Calculated properties

| crystal | symmetry | method | N(E_F) with SOC [per eV per atom] | E_coh (SOC) [eV/atom] |
|---|---|---|---|---|
| La2PtCu | No. 38 | DFT (r2SCAN) | 0.89 | 4.89 |